{"formula": "anatase HfO2(100) surface", "case": "8.0 Å slab", "xc": "PW91", "conduction band minimum below the vacuum level [eV]": 2.35, "lab value": "HfO2 (phase not stated): electron affinity 2.7 eV"}